DFT results

formula & symmetry & method & remark & electronic contribution to the Pockels coefficient r33 [pm/V] & electronic contribution to the Pockels coefficient r22 [pm/V] & electronic contribution to the Pockels coefficient r13 [pm/V] & electronic contribution to the Pockels coefficient r51 [pm/V] \\
\hline
beryllium sulfide & R3m & DFT-r2SCAN & signs depend on the cell's orientation & -0.52 & -0.28 & 0.24 & 0.24 \\